DFT results

SrCuH3 (Cmc21) / HSE06 hybrid DFT / theoretical band gap: 2.07 eV